Computed values

1. Ni2Pt2SiGe3 (Pm), -1% equibiaxial strain in (001): DFT-PBE theoretical band gap 0.00 eV
2. MgZn3O4 (P3m1), -3.6% biaxial strain in the (11-20) plane, other dimensions held: AM05 hole mass (harmonic mean over directions) 0.854 m_e
3. Al6P5N (P31m): DFT-PBEsol formation energy -0.66 eV per atom
4. Ti2PbSrO6 (Pmm2), [001], [100] shear strain component = +4.5%: DFT-r2SCAN lowest optical phonon at the zone centre (negative if imaginary) 68.55 cm⁻¹, mean electronic relative permittivity 5.753, long-wavelength refractive index (mean over directions) 2.398 [lab value: Pb0.5Sr0.5TiO3 (alloy): refractive index = 2.27 (film, at 532 nm)]